La₂Rh₄ZnGe₃ in P-4m2 / TPSS / calculated electronic band gap: 0.0 eV
MgTiIrZn in F-43m / PET-OMAD-S (machine-learned potential) / polycrystalline longitudinal elastic wave velocity v_l: 4.706 km/s / transverse acoustic velocity v_T in polycrystalline form: 2.236 km/s / Debye temperature Θ_D from the average sound velocity: 304.7 K